| crystal | symmetry | case | theory | remark | Eb (positive if bound) [eV] |
|---|---|---|---|---|---|
| Al | Fm-3m | Ti-O pair (Ti on Al's site and interstitial O), 108-site supercell, 3.48 Å apart, sharing 2 host neighbours, O beside 4 Al | PBEsol on rescaled r²SCAN geometries | not checked against measurements; the interaction reaches far, so further shells and periodic images may matter | -0.068 |